crystal; symmetry; method; remark; result
PdCu4; P42/m; DFT-r2SCAN; -; magnetic moment 0.00 μ_B/atom
trigonal Ag₂BaO₂(112̄1) surface; P3̄m1; DFT-r2SCAN; perhaps lowered by a distortion; specific surface energy 0.30 J/m^2
monoclinic KCuPO₄·H₂O; P2₁/c; r²SCAN+U; -; "shear modulus μ 16 GPa; Young's modulus 40 GPa"
rhombohedral CaO₆RhSr₃; R3̄c; DFT-r2SCAN; -; magnetic moment 0.09 μ_B/atom